ErTi2Ga4 in I4/mmm, +1.5% biaxial strain in the (001) plane; DFT-PBEsol; largest single-site spin moment (m$_{max}$): 2.500 μB
MnCO3 in No. 13, magnetic configuration: parallel; DFT (LDA); largest single-site spin moment (m$_{max}$): 4.099 μB [experimental value: MnCO3 (calcite, R-3c): ordered moment 5 μB (for Mn)]
MnGe$_4$S$_5$ in I4, magnetic moments reversed on every other (001) plane; CAM-B3LYP; largest single-site spin moment (m$_{max}$): 4.506 μB
HfMo$_2$CrN$_4$ in P3m1; DFT-HSE06; largest single-site spin moment (m$_{max}$): 2.737 μB